DFT results

LAK on r2SCAN geometries run on amorphous InGaZnO4 of low density (5.24 g/cm³), O atom (bonded to 2 In and 2 Zn; 3.01 Å from the defect) at an O vacancy holding one H (charge -1; as H on metal; the missing O was bonded to 2 In and 1 Ga; nearest metals In at 1.6 Å, In at 2.0 Å, In at 2.9 Å, In at 3.5 Å and Ga at 3.5 Å) (remark: such values missed their lab check; a learned potential made the glass; metals trap two of the electrons, and in HSE06 such forms are almost never as stable as charge +1) finished: ¹⁷O quadrupolar coupling constant C_Q = 3.53 MHz